Computed values

intermediate 1 in the scission of the Zr-O bond of ZrO2 (cluster model Zr(OH)3-OZr(OH)3) by the HF2⁻ anion in an aqueous medium, 1 further explicit water, etchant at 1 mol/L, a path on which the metal first binds the new group; at this point: with the bond whole and a new group other than water on the metal
functional: B3LYP-D4/C-PCM
internuclear distance of the scissile Zr–O bond to the leaving group: 1.974 Å
zirconium–fluorine distance in the new bond: 2.005 Å
entering group–reaction centre–leaving group bond angle: 98 degrees

TS1 (aqueous Zr–O cleavage by HF2⁻, Zr(OH)3-OZr(OH)3 cluster model of ZrO2), no further explicit waters, etchant at 1 mol/L, a path on which the metal first binds the new group; at this point: Zr-F forms and H transfer
functional: B3LYP-D4/C-PCM
internuclear distance of the scissile Zr–O bond to the leaving group: 1.964 Å
imaginary-mode frequency νi (magnitude): 83 cm-1
r(Zr–F, forming): 3.114 Å
forming bond–leaving group bond angle: 77 degrees